Calculated properties

Rh₂NiF₁₁ (space group Iba2, No. 45) was studied in r2SCAN+U+rVV10, where its site moments (Ni) equals 1.76 μB and its site moments (Rh) equals 0.74 μB.
Within r2SCAN+rVV10, PuTl₂S₂Cl₂ (space group Cmcm, No. 63) is found to have a site moments (Pu) of 3.96 μB.
Within r²SCAN, Pt₂Ni₅Cr (space group Pbam, No. 55) is found to have a site moments (Pt) of 0.23 μB.
Within r²SCAN, UCoRbS₃ (space group Cmcm, No. 63) is found to have a site moments (Co) of 1.93 μB and a site moments (U) of -1.99 μB.
Cu(O2)F2 (space group C2/m) was studied in r2SCAN+rVV10, where its site moments (Cu) equals 0.77 μB and its site moments (F) equals 0.12 μB.
MnTi (space group Fd3̄m, No. 227) was studied in r²SCAN, where its site moments (Ti) equals -1.23 μB and its site moments (Mn) equals 3.81 μB.
Within r²SCAN, CeAlH6 (space group R-3) is found to have a site moments (Ce) of 0.91 μB.
Within r2SCAN+U+rVV10, CuEuK₂Cl₆ (space group P1̄, No. 2) is found to have a site moments (Eu) of 6.42 μB and a site moments (Cu) of -0.32 μB.
Within r²SCAN, Ti3RhPd2 (space group Pmmm) is found to have a site moments (Rh) of -0.05 μB.
Within r2SCAN+rVV10, UCsS₂ (space group R3̄m, No. 166) is found to have a site moments (U) of 2.54 μB and a site moments (S) of -0.03 μB.
Within r²SCAN, Pu₂Ba₃O₅S₂ (space group Cmcm, No. 63) is found to have a site moments (Pu) of 3.54 μB.
NbTiO₄ (space group I4̄m2, No. 119) was studied in r2SCAN+U, where its site moments (Ti) equals 0.54 μB and its site moments (Nb) equals 0.08 μB.
NpNCl (space group R3̄m, No. 166) was studied in r2SCAN+rVV10, where its site moments (Np) equals 2.62 μB and its site moments (N) equals -0.18 μB.
Within r²SCAN, CuNa₆F₁₂ (space group R3̄, No. 148) is found to have a site moments (Cu) of 1.22 μB.
TiV6Sn6 (space group P6/mmm) was studied in r²SCAN, where its site moments (Ti) equals -0.65 μB.
Ba2HgPuS5 (space group Cc) was studied in r2SCAN+rVV10, where its site moments (Pu) equals 4.00 μB.